Calculated properties

At the DFT (r2SCAN) level, an In atom (bonded to 5 O at 2.03 to 2.26 Å) in amorphous In-Ga-Zn-O (In:Ga:Zn = 10:1:1) (defect-free, quenched sample 5) (remark: such values missed their lab check, which had only other elements; a learned potential made the glass) shows a C_Q(¹¹⁵In) of 240 MHz and an EFG asymmetry parameter η of 0.83.

At the HSE06 on r²SCAN geometries level, an In atom (bonded to 6 O; 3.98 Å from the defect) at interstitial H (charge -1; as a hydroxyl; nearest metals Zn at 2.4 Å, Zn at 2.4 Å, Ga at 2.8 Å, In at 2.9 Å and Ga at 3.0 Å) in amorphous In-Ga-Zn-O (In:Ga:Zn = 2:1:1) (remark: such values missed their lab check, which had only other elements; a learned potential made the glass; it may ionize in a larger cell; metals trap two of the electrons, and in HSE06 such forms are almost never as stable as charge +1) shows a C_Q(¹¹⁵In) of 250 MHz.

At the HSE06 on r²SCAN geometries level, an In atom (bonded to 5 O; 3.17 Å from the defect) at interstitial H (charge +1; as a hydroxyl; nearest metals Zn at 2.4 Å, In at 2.8 Å, In at 2.8 Å, In at 2.9 Å and In at 3.2 Å) in amorphous In-Zn oxide (In:Zn = 2:1) (remark: such values missed their lab check, which had only other elements; a learned potential made the glass; the sign means little, as η is near 1) shows a C_Q(¹¹⁵In) of 214 MHz.

According to DFT (r2SCAN), an In atom (neighbours O at 2.09, 2.18, 2.21, 2.34 and 2.43 Å; H at 1.74 Å; nearest metal Ga at 3.11 Å; 1.74 Å from the defect) at interstitial H (charge -1; as H on metal; nearest metals In at 1.7 Å, In at 2.1 Å, In at 2.9 Å, Ga at 3.0 Å and In at 3.6 Å) in amorphous In-Ga oxide (In:Ga = 3:1) (remark: such values missed their lab check, which had only other elements; a learned potential made the glass; usually not the lowest form at this charge; includes a lasting rearrangement of the glass) has a C_Q(¹¹⁵In) of -239 MHz and an EFG asymmetry parameter η of 0.35.

At the DFT (r2SCAN) level, an In atom (bonded to 6 O; to 7 O without the defect; 2.66 Å from the defect) at an O vacancy (charge 0; the missing O was bonded to 4 In; nearest metals In at 1.6 Å, In at 1.9 Å, In at 2.0 Å, In at 2.7 Å and In at 3.6 Å) in amorphous In-Ga-Zn oxide (In:Ga:Zn = 4:1:1) (remark: such values missed their lab check, which had only other elements; a learned potential made the glass) shows a C_Q(¹¹⁵In) of 133 MHz and an EFG asymmetry parameter η of 0.68.

At the HSE06 on r²SCAN geometries level, an In atom (bonded to 6 O; 3.61 Å from the defect) at an O vacancy (charge +2; the missing O was bonded to 4 In; nearest metals In at 1.8 Å, In at 2.3 Å, In at 2.5 Å, In at 2.8 Å and Ga at 3.5 Å) in amorphous In-Ga oxide (In:Ga = 2:1) (remark: such values missed their lab check, which had only other elements; a learned potential made the glass; includes a lasting rearrangement of the glass) shows a C_Q(¹¹⁵In) of -136 MHz.

At the DFT (r2SCAN) level, an In atom (bonded to 6 O; to 5 O without the defect; 2.57 Å from the defect) at interstitial H (charge +1; as a hydroxyl; nearest metals Ga at 2.5 Å, In at 2.6 Å, Ga at 2.6 Å, In at 2.6 Å and Ga at 2.7 Å) in amorphous indium-gallium oxide (1:5 In:Ga) (remark: such values missed their lab check, which had only other elements; a learned potential made the glass) shows a C_Q(¹¹⁵In) of 212 MHz and an EFG asymmetry parameter η of 0.36.

At the HSE06 on r²SCAN geometries level, an In atom (bonded to 6 O at 2.09 to 2.25 Å) in amorphous In2O3 (defect-free, quenched sample 7) (remark: such values missed their lab check, which had only other elements; a learned potential made the glass) shows a C_Q(¹¹⁵In) of -123 MHz.